DFT results

Crystal	Symmetry	Case	Functional	Energy above the competing phase assemblage in the local-density approximation [meV per atom]
cubic TmPd₂Sb (thulium palladium antimonide)	Fm3̄m	compare: mixture	LDA against the same mixture	91
Sr2Ac6O11	R-3m	compare: mixture	LDA against the same mixture	45
hexagonal intermetallic YPtIn	P6̄2m	compare: mixture	LDA against the same mixture	-77
monoclinic ZrLuNS₂	P2₁/c	compare: mixture	LDA against the same mixture	64
YPdAs	P-62m	compare: mixture	LDA against the same mixture	-37
tetragonal Ra₂SrMoO₆ (radium strontium molybdenum oxide)	I4/m	compare: mixture	LDA against the same mixture	-67
Li5MnN4	Pmmn	compare: mixture	LDA against the same mixture	-58
K4Ta3NbO12	R-3m	compare: mixture	LDA against the same mixture	70